r²SCAN+SOC gives a neutral vacant silver site in monoclinic ZrAu₆Ag (space group C2/m) (32-atom simulation cell) a density of states within about 0.4 eV of the Fermi level of 0.409 states/eV per atom.
hybrid DFT (HSE06) gives the (100) surface of orthorhombic LaCo₂Ga₅ (space group Immm) (film 9.9 angstroms in thickness) (remark: doubtful: it includes the strain energy of another functional's geometry) a surface energy of 1.4 J/m².
PET-OMat-S (machine-learned potential) gives tetragonal Nb₂Co₂Cu (space group P4/mbm) a volume of 14 Å³ per atom.
optPBE-vdW predicts that the (100) surface of tetragonal Ag₂AlBO₄ (space group I4̄) (film 4.8 angstroms in thickness) has an ionization energy of 5.4 eV.
r²SCAN+D3(BJ) gives Sc3Rh (space group Pnma) a density of states within about 0.4 eV of the Fermi level of 0.900 states/eV per atom.
DFT (r2SCAN) gives a neutral vacant gallium site (13-fold site) in rhombohedral LaRh₂NiGa₄ (space group R3̄m) (vs. pure elements, 32 atoms/cell) (remark: doubtful) a formation energy of 1.7 eV.
DFT (r2SCAN) gives zinc on the aluminum site (site 6 of 6) in trigonal CoCu₃Al₆ (space group P3m1) (site fraction 1/18) a lattice constant a of 4.076 Å, a lattice constant c of 9.841 Å, a mean distance from the doped site to its 6 nearest neighbours of 2.471 Å and a change in volume per atom of -0.156 %.
r²SCAN+SOC gives hexagonal MgLu₂B₆ (space group P6/mmm) a density of states within about 0.4 eV of the Fermi level of 0.226 states/eV per atom.
EAM (force field) predicts that hexagonal AuAl (space group P6₃/mcm) has a volume of 19 Å³ per atom.
DFT (r2SCAN) predicts that zinc on the manganese site in orthorhombic Sr₃MnN₃ (space group Cmcm) (site fraction 1/4) has a lattice constant a of 8.808 Å, a lattice constant b of 10.73 Å, a lattice constant c of 5.367 Å, a mean distance from the doped site to its 3 nearest neighbours of 2.011 Å and a change in volume per atom of 1.202 %.
DFT-PBEsol predicts that a slab model of the (110) surface of Pd₈ZnIn₂ (approximately 12 Å thick, indexed in the ordered unit cell, with Tl on the outermost In sites) has a mean distance to the nearest neighbour of 2.656 Å, a height between the outermost atoms of 10.90 Å and a distance from a replaced site to the nearest atom of the rest of the film of 2.735 Å.
HISS gives the (010) surface of orthorhombic SrI₂ (space group Pbca) (film 22.7 angstroms in thickness) an electron affinity of 2.5 eV.
hybrid DFT (HSE06) predicts that a neutral zirconium interstitial in tetragonal Zr₂Pt₃PdSi₄ (space group P4̄m2) (vs. pure elements, 40 atoms/cell) (remark: doubtful: it includes the strain energy of another functional's geometry) has a formation energy of 4.2 eV.
DFT-PBEsol predicts that a neutral calcium antisite on the yttrium site in monoclinic Ba₂CaYTe₄ (space group P2/m) (32-atom simulation cell) has a density of states within about 0.4 eV of the Fermi level of 0.266 states/eV per atom.
DFT (LDA) predicts that Sb substituting for Cd (site 2 of 2) in Mg3Cd3Zn2Se8 (space group P-4) (1 in 6) (remark: doubtful) has a net spin moment of the cell of 0.333 μB and a largest spin moment on one atom of 0.217 μB.
DFT-PBEsol gives the (110) surface of Heusler TiCo₂Ge (film 8.2 angstroms in thickness) a surface energy of 1.9 J/m².